{"compound": "B2NP", "space_group": "P-6m2", "system": "P = 6 GPa", "method": "GFN1-xTB (tight binding)", "remark": "doubtful: it relaxed to a cell whose proportions differ from the given one's by over 8%", "harmonic average of the effective mass of holes over crystal directions [m_0]": 0.205}
{"compound": "InGa4AsSb4", "space_group": "R3m", "system": "+1% biaxial strain in the (11-20) plane", "method": "PBE", "cell length a [Å]": 4.418, "c [Å]": 54.45, "D_calc [g/cm^3]": 5.213, "average nearest-neighbour interatomic distance [Å]": 2.665, "d_min(Ga–first shell) [Å]": 2.514, "distance from Ga to its farthest first-shell neighbor [Å]": 2.714}
{"compound": "CeFeCoGe2", "space_group": "I-4m2", "system": "under biaxial strain of +1% in the (001) plane", "method": "PBEsol", "mean atomic volume [A^3/atom]": 16.0}
{"compound": "Sr2Co2VF12", "space_group": "P-1", "method": "PBE+U", "E_form [eV/atom]": -3.19}
{"compound": "Hf2Zr4Ni3Pt3Ge6", "space_group": "P-4m2", "system": "+1.5% shear strain between [100] and [001]", "method": "PBEsol", "electron effective mass [m_0]": 0.60}
{"compound": "Zn2As2O7", "space_group": "C2/m", "system": "under biaxial strain of +1.5% in the (100) plane", "method": "PBE", "distance from O to its farthest first-shell neighbor [Å]": 1.747, "out-of-plane strain normal to (100) [%]": -1.652}
{"compound": "Cr3Si", "space_group": "Fm-3m", "method": "PBEsol", "largest local magnetic moment (spin contribution) [μ_B]": 0.688, "νH": 0.322, "isotropic aggregate VP [km/s]": 7.224, "aggregate shear-wave velocity VS [km/s]": 3.702, "elastic-constant Debye temperature TD [K]": 551.4, "measured": "Cr3Si (Pm-3n): Poisson's ratio = 0.286, Debye temperature = 439 K (film, Bloch-Grüneisen fit with parallel resistor, resistivity fit)"}
{"compound": "GaAs", "space_group": "P63/mmc", "method": "r2SCAN", "mean density of states in a window of roughly ±0.2 eV centred on EF [states/eV per atom]": 0.395, "avg. Fermi velocity vF [10⁵ m/s]": 7.643, "relative energy vs. the sphalerite-type polymorph [meV per atom]": 438.1}
{"compound": "In2AuSb3", "space_group": "P-3m1", "method": "vdW-DF-C09", "mean density of states in a window of roughly ±0.2 eV centred on EF [states/eV per atom]": 0.533}
{"compound": "RbAgGeF6", "space_group": "P3m1", "system": "keeping the RbKGeF6 lattice", "method": "HSE06@PBE", "calculated direct band gap [eV]": 5.078}
{"compound": "Ca3AsSb", "space_group": "Pm-3m", "system": "uniaxial [110] strain of -2.4%", "method": "PET-OMat-S (machine-learned potential)", "mean atomic volume [A^3/atom]": 32.9}
{"compound": "marcasite-type RuSb2", "system": "under biaxial strain of +1.2% in the (001) plane", "method": "SCAN", "E_strained − E_unstrained [meV per atom]": 6.110, "⟨σ∥⟩ (tension positive) [GPa]": 3.847}
{"compound": "ordered InSb0.8As0.2", "space_group": "R3m", "system": "uniaxial [0001] strain of -3%", "method": "PET-OMat-S (machine-learned potential)", "E_strained − E_unstrained [meV per atom]": 6.531, "longitudinal stress in uniaxial tension (+) or compression (−) [GPa]": -1.880}
{"compound": "CrHfF6", "space_group": "Fm-3m", "method": "PBE", "mean density of states in a window of roughly ±0.2 eV centred on EF [states/eV per atom]": 0.550, "degree of spin polarisation around EF [%]": 100, "largest local magnetic moment (spin contribution) [μ_B]": 3.235}
{"compound": "CsRbSnI6", "space_group": "F-43m", "method": "PBEsol", "cell length a [Å]": 11.51, "D_calc [g/cm^3]": 4.783, "average nearest-neighbour interatomic distance [Å]": 3.136}
{"compound": "ordered K0.5Na0.5GaTe2", "space_group": "I422", "system": "uniaxial [110] strain of +1%", "method": "HSE06", "calculated direct band gap [eV]": 1.336}
{"compound": "Mg4SnN4", "space_group": "P-43m", "method": "GW (G0W0@PBE)", "calculated direct band gap [eV]": 1.275}
{"compound": "quartz-type GaAsO4", "system": "uniaxial [11-20] strain of -2.4%", "method": "PBEsol", "calculated electronic band gap [eV]": 3.17}
{"compound": "Ba3ZrHf2O9", "space_group": "P4/mmm", "system": "under biaxial strain of +1% in the (001) plane", "method": "r2SCAN", "remark": "doubtful", "harmonic average of the effective mass of holes over crystal directions [m_0]": 1.287}
{"compound": "La2FeP2Se", "space_group": "P-6m2", "method": "MACE-MPA-0 (machine-learned potential)", "remark": "without LO-TO splitting", "maximum zone-center phonon frequency (no LO-TO splitting) [1/cm]": 471}
{"compound": "orthorhombic tridymite (SiO2)", "space_group": "C2221", "system": "+0.75% uniaxial strain along [100]", "method": "PBE", "distance from Si to its farthest first-shell neighbor [Å]": 1.637, "mean transverse strain ε_trans [%]": 0.105}
{"compound": "MgCo2O4", "space_group": "Pmmn", "method": "r2SCAN0", "calculated direct band gap [eV]": 5.140}
{"compound": "Bi3SbTe6", "system": "sheet, -1.2% biaxial strain in its plane", "method": "r2SCAN", "electron affinity χ [eV]": 3.99}
{"compound": "TiMo5", "space_group": "P2/m", "method": "PET-OMAD-S (machine-learned potential)", "mean atomic volume [A^3/atom]": 15.3}